r²SCAN gives Ba2DyCu3O7 (Pmmm) a V$_{zz}$ at the Ba nucleus of 10.6 ×10²¹ V/m², an EFG asymmetry parameter η at the Ba site of 0.97, an absolute value of eQV_zz/h at the barium nucleus of 60.3 MHz and a highest Ba NQR frequency of 34.5 MHz.
r2SCAN+rVV10 predicts that C$_{12}$H$_{18}$Cl$_4$N$_2$ (P-1) has a nearest-neighbour bond length d(H–N) of 1.04 Å, a nearest-neighbour bond length d(C–H) of 1.08 Å, a closest C–C contact distance of 1.39 Å, a nearest-neighbour bond length d(C–N) of 1.46 Å, a nearest-neighbour bond length d(C–Cl) of 1.76 Å and a nearest-neighbour bond length d(H–Cl) of 2.06 Å.
r2SCAN+rVV10 predicts that Al$_3$Bi$_5$Cl$_{12}$ (R-3c) has an elastic constant C$_{11}$ of 32.8 GPa, an elastic constant C$_{12}$ of 15.1 GPa, an elastic constant C$_{13}$ of 13.8 GPa, an elastic constant C$_{33}$ of 30.2 GPa, an elastic constant C$_{44}$ of 2.8 GPa and an elastic constant C$_{14}$ of 0.9 GPa.
r²SCAN predicts that Ca3Au2Si3 (Cmcm) has a lightness (L*) of 75, a color coordinate a* of -3, a CIELAB b* of 2 and a chroma (C*$_{ab}$) of 4.
r²SCAN gives Ti$_2$CrNa$_3$S$_6$ (C2/m) a N_3d(E$_F$) of Cr in states/(eV·Cr atom) of 0.20, a N_3d(E$_F$) of Ti in states/(eV·Ti atom) of 1.45 and a N_3p(E$_F$) of S in states/(eV·S atom) of 0.070.
r2SCAN+rVV10 predicts that MnCuKTe$_3$ (P2$_1$/m) has an E$_f$ of -0.56 eV/atom.
r2SCAN shifted to the HSE06 gap predicts that lithium peroxide (C2/m) has a lowest photon energy with direct absorption coefficient α$_{dir}$ ≥ 1 μm⁻¹ of 5.13 eV, a calculated offset of the absorption onset above the band gap of 0.23 eV, a lowest photon energy with direct absorption coefficient α$_{dir}$ ≥ 10 μm⁻¹ of 5.86 eV, a direct contribution to the absorption coefficient at 589 nm of 0.00 per μm and an ideal PCE at 0.5 μm absorber thickness (direct transitions only) of 0.0 %.
r²SCAN gives AlGeF$_5$ (Immm) an Al 3p PDOS per atom integrated over occupied states of 0.5, a band center ε_3p − E$_{VBM}$ of occupied Al states of -5.17 eV, a Ge 4s PDOS per atom integrated over occupied states of 1.9, a band center ε_4s − E$_{VBM}$ of occupied Ge states of -4.02 eV, a Ge 4p PDOS per atom integrated over occupied states of 0.7 and a band center ε_4p − E$_{VBM}$ of occupied Ge states of -4.92 eV.
r²SCAN predicts that Ag$_4$BaS$_3$ (Cmcm) has a ΔE$_{hull}$ of 33 meV per atom, a crystal binding energy relative to isolated atoms of 3.49 eV/atom and a crystal density of 6.23 g/cm^3.
r²SCAN gives KNa4CuO2S (P4/mmm) a band gap E$_g$ neglecting spin-orbit coupling (r2SCAN) of 2.01 eV.
r²SCAN predicts that Ni4PdAlAs (P4/mmm) has a bulk elastic modulus of 186 GPa.
r²SCAN predicts that PtTi3N2 (P63/mmc) has an E$_f$ of -1.58 eV/atom.
r²SCAN predicts that wurtzite lithium bromide has an effective hole mass parallel to the ab plane of 3.5 m₀ and a m*$_h$,∥c of 1.1 m₀.
r2SCAN+rVV10 predicts that C$_7$H$_{13}$CoN$_{12}$ (P-1) has a density-of-states mass of conduction electrons of 14 m₀, an effective density of states in the conduction band at 300 K of 1.4e+21 per cm³, an energy separation between the two lowest conduction bands of 0.01 eV, a hole effective mass of 34 m₀, a DOS effective mass m*$_{DOS}$ (holes) of 12 m₀ and an effective valence band density of states (300 K) of 1.1e+21 per cm³.
r²SCAN predicts that Ba2LuAg5S6 (C2/m) has an E$_f$ of -1.22 eV/atom.
r2SCAN+rVV10 gives Cu$_3$K$_2$CsAs$_2$ (R-3m) an effective hole mass parallel to the ab plane of 0.78 m₀ and a m*$_h$,∥c of 1.7 m₀.